At the r2SCAN level, FeMnLa3S7 [P63, No. 173] shows a distance to the next valence band of its spin of 0.00 eV. According to r2SCAN+U, V4O3F9 [C2, No. 5] has a distance to the next valence band of its spin of 0.17 eV. At the r2SCAN+U+rVV10 level, ordered Rb0.5Na0.5NiCl4 [R-3, No. 148] shows a distance to the next valence band of its spin of 0.00 eV. According to r2SCAN+U, MnTl2F5 [P4/mmm, No. 123] has a distance to the next valence band of its spin of 0.92 eV. At the r2SCAN level, RuMnTlO6 [P312, No. 149] shows a distance to the next valence band of its spin of 0.10 eV. At the r2SCAN+U+rVV10 level, NiPbCs2Br6 [Fm-3m, No. 225] shows a distance to the next valence band of its spin of 0.33 eV. At the r2SCAN+U level, UCaRbCl6 [P-31c, No. 163] shows a distance to the next valence band of its spin of 0.00 eV. At the r2SCAN level, GdSiO [R-3m, No. 166] shows a distance to the next valence band of its spin of 0.74 eV.